Simulation summary

Calculations on Al incorporated on the Hf sublattice (Al$_{Hf}$) in HfZrO$_4$ (space group Pc) (polar orthorhombic phase, Hf and Zr in alternate (001) planes, charge +1, spin 1, about C1 symmetry, nucleus: O with 2 Zr at 2.04 to 2.16 Å and 1 Hf at 2.05 Å, 2.72 Å from the atom with the most spin) with DD-PBE0 on HSE06 geometries (remark: a lower, rearranged state exists) yield an isotropic ¹⁷O hyperfine coupling a of -6.09 MHz, an axial ¹⁷O hyperfine coupling b (A∥ = a + 2b) of -3.93 MHz, a quadrupole coupling eQVzz/h of ¹⁷O of -1.52 MHz and a net spin on the atom (in its Voronoi cell) of 0.044 electrons.
Calculations on Ga,Ta-codoped polar orthorhombic Hf$_{0.5}$Zr$_{0.5}$O$_2$ (Pca2₁) with 6.25% Ga and 6.25% Ta on the cation sites (unstressed, one Hf$_{14}$Zr$_{14}$Ga$_2$Ta$_2$O$_{64}$ SQS, uniform polarization inversion, polar → tetragonal → reversed polar) with LDA (remark: not checked against measurements) yield a switching barrier of 37.4 meV per formula unit, an energy of the reversed state relative to the start, with the dopants left in place of 2.3 meV per formula unit and a spontaneous polarization (half the charge switched along c) of 53.2 μC/cm².
Calculations on the gas-phase dissociation AlMe2(PH3)⁺ → AlMe2⁺ + PH3 with ωB97M-V//ωB97X-D3(BJ) (remark: not checked against measurements) yield a dissociation energy at 0 K of 1.22 eV.
Calculations on SiHCH2CHCH2_ad → SiCH2CHCH2_ad + H_ad on RhSi(011) (MnP-type, Si-terminated, axes b < a < c) with rev-vdW-DF2 (remark: this method missed its lab check; the saddle has no imaginary mode on a rigid slab) yield an activation barrier from the adsorbed reactant of 0.46 eV.
With RPBE on rescaled r2SCAN geometries, we obtain for the V_Sc–C complex in Al$_3$Sc (space group Pm-3m) (C coordinated by 4 Al and 1 Sc) (remark: not checked against measurements; a site further from the vacancy may bind it more) a binding energy of interstitial C to the vacancy (positive if they attract, without zero-point energy) of -0.17 eV and a binding energy of interstitial C to the vacancy (positive if they attract, with zero-point energy from r2SCAN) of -0.16 eV.
With PBEsol (partly with r2SCAN force constants) + T-matrix and Boltzmann transport, we obtain for O incorporated on the C sublattice (O$_{C}$) in 4H-SiC (4H, C(h) site, q = 0, O off-center, defect density 1e20 cm⁻³) (remark: the same calculation in r2SCAN missed its lab check; from a small supercell, whose images affect the defect strongly) a mean phonon-defect scattering rate from the force-constant change alone (2 THz) of 1.0 ns⁻¹, a mean phonon-defect scattering rate from the force-constant change alone (3 THz) of 7.9 ns⁻¹, a mean phonon-defect scattering rate from the force-constant change alone (4 THz) of 63 ns⁻¹, a mean phonon-defect scattering rate from the force-constant change alone (6 THz) of 170 ns⁻¹, a mean phonon-defect scattering rate from the force-constant change alone (8 THz) of 110 ns⁻¹ and a mean phonon-defect scattering rate from the force-constant change alone (12 THz) of 110 ns⁻¹.
Calculations on Co on Mg's site in MgO (space group Fm-3m) with DD-RSH-CAM (remark: this method missed its lab check) yield a lowest stable charge of -1 e.
Calculations on O vacancy in a-InGaZnO$_4$ (quench rate 3 K/ps) (mean of O bonded to 2 In and 1 Zn) with r2SCAN (remark: a learned potential made the glass; not checked against measurements) yield an energy relative to the average O site (charge +2) of -0.06 eV.